DFT results

formula & space group & case & theory & remark & result \\
\hline
individual Pb atom on a free-standing 1H-WSe2 membrane with a single-atom W vacancy & - & - & rev-vdW-DF2 on r2SCAN+rVV10 geometries & not checked against measurements; a trap on the path costs more to leave; from below, a trap on the path costs more to leave; assumes that the spin changes freely; leaving the opening costs more & through-layer migration barrier for an atom landing on the upper face, relative to its landing site 1.25 eV; bottom-to-top penetration barrier (Eb) from the as-landed adsorbed state 1.23 eV \\
gas-phase dissociative ionization e⁻ + TaCl5(NHMe2) → TaCl4(NHMe2) + Cl⁺ + 2 e⁻ & - & - & r2SCAN-D4//ωB97X-D3(BJ) & not checked against measurements & minimum energy thermochemically required for the reaction at 0 K 16.89 eV \\
clean (111) surface of rhodium & - & surface Rh atom (bonded to 9 Rh, and to N of the adsorbate; 0.2 Å above the adsorbate-free surface's top heavy atom; one of 2 alike) beside intact adsorbed Sn(NMe2)4, surface coverage 1.01 nm⁻² & PBEsol ΔSCF on r2SCAN+rVV10 geometries & its lab check passed, but had no case like this; partly dissociated, with a bond stretched by over 18%; at best metastable, as a reacted form is lower & EB(Rh 3d5/2) (EF = 0, calibrated to one experimental line) 307.20 eV; Rh 3d5/2 CLS relative to the substrate component -0.02 eV \\
amorphous SiO2 with 4.1 OH per nm² & - & ZrCl4 adsorbed, 1.45 nm² cell & HSE06-D3(BJ)//r2SCAN+rVV10 & not checked against measurements; one patch of a glass that a learned potential made; the slab has a lower form & energy change on adsorption of the intact molecule (negative if bound) -1.36 eV \\
intermediate in the aqueous cleavage of the Ge-O bond of GeH2(GeH3)-OH (a cluster model of germanium) by HF & - & 3 further explicit waters, etchant at 1 mol/L, associative path; at this point: adduct & ωB97M-V/SMD//B3LYP-D4 & - & Ge-O Wiberg bond order (bond to the leaving group) 0.20; IAO charge on the central Ge atom 0.71 e; q_IAO(leaving O) -0.75 e; Wiberg bond order (WBO) of the new germanium–fluorine bond 0.46 \\
O vacancy with added N near the amorphous HfO2/amorphous InGa3Zn2O8 interface & - & distance from interface 1 into the amorphous HfO2: 2.0 Å & TASK & one site in one model; shallow levels aren't counted; includes a wider rearrangement of the stack & lowest-formation-energy charge state with the Fermi level at the valence band edge of amorphous InGa3Zn2O8 4 e; q(EF = E_CBM), a-InGa3Zn2O8 -1 e \\
monoclinic BaIr2Si2 & P2_1/c, #14 & relaxed using the r2SCAN functional, b the shortest axis and a the longest & HSE06 + Boltzmann transport with a constant relaxation time & the same calculation in r2SCAN missed its lab check on Hall coefficients for a constant mean free path; so anisotropic that a polycrystal's value can lie far from the mean & 295 K ordinary Hall coeff. (low field, avg. over directions, − for electrons, + for holes) 2.72 ×10⁻¹⁰ m³/C \\
gas-phase unimolecular decomposition of the CH2Br cation to CHBr + H⁺ & - & - & ωB97M-V//ωB97X-D3(BJ) & not checked against measurements; a ground state's spin is unsure & reaction energy for dissociation at 0 K 9.23 eV \\